First-principles data

AcHfPS2 in Pnma, (100) surface; r²SCAN+rVV10; E_vac − E_VBM 5.52 eV
YScO3 in Pnma; r2SCAN; average volume per atom 12.2 Å³/atom